- InGaPSb (Pm), uniaxial [100] strain of -1.5%: PBEsol distance from Sb to its farthest first-shell neighbor 2.761 angstrom
- InGa$_2$Sb$_3$ (Imm2): PBEsol distance from Sb to its farthest first-shell neighbor 2.819 angstrom
- GaAl4Sb5 (Cm), -1.2% biaxial strain in the (100) plane: PBE distance from Sb to its farthest first-shell neighbor 2.695 angstrom, out-of-plane strain normal to (100) 0.766 %
- GaAlSb$_2$ (C2/m), (001) plane strained biaxially by +2%: r²SCAN distance from Sb to its farthest first-shell neighbor 3.310 angstrom, out-of-plane strain normal to (001) -1.270 %
- In$_4$B$_4$As$_3$Sb$_5$ (Pmm2): r²SCAN distance from Sb to its farthest first-shell neighbor 2.360 angstrom
- Sb4Se3Te3 (Pmn21), -1% biaxial strain in the (010) plane: PBE+D3(BJ) distance from Sb to its farthest first-shell neighbor 3.585 angstrom, out-of-plane strain normal to (010) 1.038 %
- Ga3Al2AsSb4 (Imm2): PBEsol distance from Sb to its farthest first-shell neighbor 2.655 angstrom
- Pt$_3$Zn$_3$SnSb (Pmm2), (100) plane strained biaxially by -0.75%: PBE distance from Sb to its farthest first-shell neighbor 3.051 angstrom, out-of-plane strain normal to (100) 1.106 %
- TaSbO$_5$ (Pm), (100) plane strained biaxially by +0.8%: LDA distance from Sb to its farthest first-shell neighbor 2.099 angstrom, out-of-plane strain normal to (100) -0.744 %
- In$_5$PAs$_2$Sb$_2$ (Imm2): PBE distance from Sb to its farthest first-shell neighbor 2.861 angstrom
- In$_2$GaSb$_3$ (Imm2), uniaxial [010] strain of +0.8%: PBEsol distance from Sb to its farthest first-shell neighbor 2.818 angstrom, average lateral strain -0.215 %
- ordered In0.25Ga0.25Al0.5Sb (Pmm2), pressurized to 1 GPa: PBEsol distance from Sb to its farthest first-shell neighbor 2.792 angstrom, volumetric strain -1.875 %
- indium antimonide (Immm), (100) plane strained biaxially by -1.5%: PBEsol distance from Sb to its farthest first-shell neighbor 3.211 angstrom, out-of-plane strain normal to (100) 1.309 %
- Sb$_4$SeTe$_5$ (Cm), at 2 gigapascals: PBE+D3(BJ) distance from Sb to its farthest first-shell neighbor 3.179 angstrom, volumetric strain -5.169 %
- beta-antimony tetroxide (C2/c), uniaxial [001] strain of +1.6%: PBEsol distance from Sb to its farthest first-shell neighbor 2.223 angstrom, average lateral strain -0.188 %
- In3AlSb4 (Cm), +1% biaxial strain in the (010) plane: r²SCAN distance from Sb to its farthest first-shell neighbor 2.878 angstrom, out-of-plane strain normal to (010) -0.626 %
- BAl$_3$Sb$_4$ (Pmm2), at 3 gigapascals: PBEsol distance from Sb to its farthest first-shell neighbor 2.881 angstrom, volumetric strain -8.355 %
- InGaNSb (Pmc2$_1$): r²SCAN distance from Sb to its farthest first-shell neighbor 2.873 angstrom
- In$_4$PAs$_2$Sb (Cm), (001) plane strained biaxially by -0.75%: PBEsol distance from Sb to its farthest first-shell neighbor 2.785 angstrom, out-of-plane strain normal to (001) 0.705 %
- InGa3As2Sb2 (Amm2): r²SCAN distance from Sb to its farthest first-shell neighbor 2.748 angstrom
- HfWSbP (Imm2), (001) plane strained biaxially by +1.2%: PBE distance from Sb to its farthest first-shell neighbor 2.895 angstrom, out-of-plane strain normal to (001) -1.260 %
- In4GaPSb4 (Cm), -1% biaxial strain in the (010) plane: PBE distance from Sb to its farthest first-shell neighbor 2.864 angstrom, out-of-plane strain normal to (010) 0.674 %
- Ga$_5$Al$_3$As$_4$Sb$_4$ (Cm), uniaxial [100] strain of -1%: LDA distance from Sb to its farthest first-shell neighbor 2.634 angstrom, average lateral strain 0.233 %
- Sb$_2$WO$_6$ (Aea2), (010) plane strained biaxially by +4.5%: PBEsol distance from Sb to its farthest first-shell neighbor 2.743 angstrom, out-of-plane strain normal to (010) -5.293 %